Calculated properties

Q: What does HSE give for Sc2GeTe4 (space group No. 12) (temperature: 300)?
A: The lattice thermal conductivity (LTC) along the highest-LTC direction, HSE06-BTE, 300 K is 1.05 W/mK, the κ_L,avg (300 K, isotopically pure, BTE, HSE06) is 0.90 W/mK, the four-phonon scattering fraction for heat-carrying phonons at 300 K (BTE, HSE06) is 16.3 %, the κ-weighted median phonon MFP (HSE06, BTE, 300 K) is 7.7 nm, the lattice contribution to the a-axis thermal conductivity at 300 K (HSE06 + BTE) is 0.79 W/mK and the κ_lat along the b axis at 300 K from the phonon Boltzmann equation in HSE06 is 1.05 W/mK.

Q: What does HSE give for GaGeO3 (space group No. 162)?
A: The lattice thermal conductivity (LTC) along the highest-LTC direction, HSE06-BTE, 300 K is 43.95 W/mK.

Task: estimate the HSE result for magnesium cadmium sulfide (Mg2CdS3) (space group No. 9) (temperature: 300).
Answer: lattice thermal conductivity (LTC) along the highest-LTC direction, HSE06-BTE, 300 K 9.47 W/mK, κ_L,avg (300 K, isotopically pure, BTE, HSE06) 8.61 W/mK, four-phonon scattering fraction for heat-carrying phonons at 300 K (BTE, HSE06) 10.0 %, κ-weighted median phonon MFP (HSE06, BTE, 300 K) 218.9 nm, lattice contribution to the a-axis thermal conductivity at 300 K (HSE06 + BTE) 8.83 W/mK and κ_lat along the b axis at 300 K from the phonon Boltzmann equation in HSE06 7.57 W/mK

Q: What does HSE give for BaTb2O4 (space group Pnma)?
A: The lattice thermal conductivity (LTC) along the highest-LTC direction, HSE06-BTE, 300 K is 7.82 W/mK and the HSE06 isotope effect P = κ_pure/κ_nat − 1 on the lattice thermal conductivity at 300 K is 0.36 %.

Q: What does HSE give for calcium beryllium selenide (CaBeSe2) (space group No. 43)?
A: The lattice thermal conductivity (LTC) along the highest-LTC direction, HSE06-BTE, 300 K is 3.65 W/mK.

Q: What does HSE give for Li4V3OF11 (space group P1) (temperature: 300) (remark: without scattering by spins, k-mesh untested)?
A: The lattice thermal conductivity (LTC) along the highest-LTC direction, HSE06-BTE, 300 K is 2.20 W/mK, the κ_L,avg (300 K, isotopically pure, BTE, HSE06) is 1.97 W/mK, the lattice contribution to the a-axis thermal conductivity at 300 K (HSE06 + BTE) is 2.15 W/mK, the κ_lat along the b axis at 300 K from the phonon Boltzmann equation in HSE06 is 2.18 W/mK and the HSE06 lattice thermal conductivity κ_lat in the c direction at 300 K from the phonon Boltzmann equation is 1.89 W/mK.

Q: What does HSE give for barium silver telluride (Ba2Ag2Te3) (space group No. 12) (temperature: 300)?
A: The lattice thermal conductivity (LTC) along the highest-LTC direction, HSE06-BTE, 300 K is 0.62 W/mK, the κ_L,avg (300 K, isotopically pure, BTE, HSE06) is 0.51 W/mK, the four-phonon scattering fraction for heat-carrying phonons at 300 K (BTE, HSE06) is 17.8 %, the κ-weighted median phonon MFP (HSE06, BTE, 300 K) is 14.8 nm, the lattice contribution to the a-axis thermal conductivity at 300 K (HSE06 + BTE) is 0.48 W/mK and the κ_lat along the b axis at 300 K from the phonon Boltzmann equation in HSE06 is 0.62 W/mK.

Task: estimate the HSE result for sodium zinc aluminum sulfide (NaZn2AlS4) (space group No. 121).
Answer: lattice thermal conductivity (LTC) along the highest-LTC direction, HSE06-BTE, 300 K 6.75 W/mK

Q: What does HSE give for potassium copper zirconium sulfide (KCuZrS3) (space group No. 63)?
A: The lattice thermal conductivity (LTC) along the highest-LTC direction, HSE06-BTE, 300 K is 3.50 W/mK.

Task: estimate the HSE result for scandium indium nitride (ScInN2) (space group No. 26).
Answer: lattice thermal conductivity (LTC) along the highest-LTC direction, HSE06-BTE, 300 K 59.27 W/mK

Task: estimate the HSE result for YSbO4 (space group No. 14) (temperature: 300).
Answer: lattice thermal conductivity (LTC) along the highest-LTC direction, HSE06-BTE, 300 K 8.09 W/mK, κ_L,avg (300 K, isotopically pure, BTE, HSE06) 6.46 W/mK, four-phonon scattering fraction for heat-carrying phonons at 300 K (BTE, HSE06) 4.0 %, κ-weighted median phonon MFP (HSE06, BTE, 300 K) 47.3 nm, lattice contribution to the a-axis thermal conductivity at 300 K (HSE06 + BTE) 5.84 W/mK and κ_lat along the b axis at 300 K from the phonon Boltzmann equation in HSE06 5.98 W/mK

Q: What does HSE give for ScB3O6 (space group No. 72) (temperature: 300)?
A: The lattice thermal conductivity (LTC) along the highest-LTC direction, HSE06-BTE, 300 K is 9.38 W/mK, the κ_L,avg (300 K, isotopically pure, BTE, HSE06) is 6.60 W/mK, the four-phonon scattering fraction for heat-carrying phonons at 300 K (BTE, HSE06) is 9.3 %, the κ-weighted median phonon MFP (HSE06, BTE, 300 K) is 12.1 nm, the lattice contribution to the a-axis thermal conductivity at 300 K (HSE06 + BTE) is 4.89 W/mK and the κ_lat along the b axis at 300 K from the phonon Boltzmann equation in HSE06 is 5.05 W/mK.

Q: What does HSE give for Cs2SnAs2 (space group Ibam) (temperature: 300)?
A: The lattice thermal conductivity (LTC) along the highest-LTC direction, HSE06-BTE, 300 K is 1.28 W/mK, the κ_L,avg (300 K, isotopically pure, BTE, HSE06) is 0.65 W/mK, the four-phonon scattering fraction for heat-carrying phonons at 300 K (BTE, HSE06) is 15.9 %, the κ-weighted median phonon MFP (HSE06, BTE, 300 K) is 6.5 nm, the lattice contribution to the a-axis thermal conductivity at 300 K (HSE06 + BTE) is 0.37 W/mK and the κ_lat along the b axis at 300 K from the phonon Boltzmann equation in HSE06 is 0.29 W/mK.

Q: What does HSE give for zinc tin niobium oxide (ZnSnNb2O8) (space group No. 15) (temperature: 300, grain: 20)?
A: The lattice thermal conductivity (LTC) along the highest-LTC direction, HSE06-BTE, 300 K is 6.16 W/mK, the κ_L,avg (300 K, isotopically pure, BTE, HSE06) is 4.51 W/mK, the four-phonon scattering fraction for heat-carrying phonons at 300 K (BTE, HSE06) is 11.1 %, the κ-weighted median phonon MFP (HSE06, BTE, 300 K) is 21.6 nm, the lattice contribution to the a-axis thermal conductivity at 300 K (HSE06 + BTE) is 4.24 W/mK and the κ_lat along the b axis at 300 K from the phonon Boltzmann equation in HSE06 is 3.09 W/mK.

Task: estimate the HSE result for MgMoN2 (space group P63/mmc) (temperature: 300).
Answer: lattice thermal conductivity (LTC) along the highest-LTC direction, HSE06-BTE, 300 K 73.56 W/mK, κ_L,avg (300 K, isotopically pure, BTE, HSE06) 73.08 W/mK, four-phonon scattering fraction for heat-carrying phonons at 300 K (BTE, HSE06) 1.7 %, κ-weighted median phonon MFP (HSE06, BTE, 300 K) 90.4 nm, lattice contribution to the a-axis thermal conductivity at 300 K (HSE06 + BTE) 73.56 W/mK and κ_lat along the b axis at 300 K from the phonon Boltzmann equation in HSE06 73.56 W/mK

Q: What does HSE give for cesium manganese vanadium oxide (Cs3Mn3V4O16) (space group No. 2) (temperature: 300) (remark: without scattering by spins)?
A: The lattice thermal conductivity (LTC) along the highest-LTC direction, HSE06-BTE, 300 K is 1.24 W/mK, the κ_L,avg (300 K, isotopically pure, BTE, HSE06) is 0.85 W/mK, the lattice contribution to the a-axis thermal conductivity at 300 K (HSE06 + BTE) is 0.97 W/mK, the κ_lat along the b axis at 300 K from the phonon Boltzmann equation in HSE06 is 1.11 W/mK and the HSE06 lattice thermal conductivity κ_lat in the c direction at 300 K from the phonon Boltzmann equation is 0.47 W/mK.